{"compound": "parallel bilayer of BN in Ab Ab stacking", "system": "at 1 GPa vertical pressure, sites listed from the bottom up, capitals for anions", "method": "rev-vdW-DF2", "remark": "not checked against measurements; sensitive to the choice of valence shells", "energy (enthalpy) relative to Ab Bc stacking [meV per unit cell]": 35.19, "distance from the top atomic plane of the lower layer to the bottom atomic plane of the upper layer [Å]": 3.459}